{"compound": "Fe", "space_group": "No. 229", "system": "cleavage through a sheet of Sb on Fe sites in the (100) plane, Γ_Sb = 3.22 nm⁻² (1 per 4 primitive 2D cells), cell charge q = 0, cleaved between atomic planes spaced by 1.39 Å", "method": "RPBE on rescaled PBEsol geometries", "remark": "the same calculation in PBEsol missed its lab check", "change in the relaxed work of separation per Sb atom (its segregation energy from the crystal to the new surface, negative if it embrittles) [eV]": -2.35, "relative change in the relaxed work of separation (from the pure crystal's) [%]": -26.2}